Calculated properties

Q: What does DFT-PBEsol give for a (11-20)-oriented rhombohedral Cu2 Ga1 Sr1 surface in #166 (slab thickness = 4.2 Å)?
A: The surface energy σ is 1.0 J m⁻².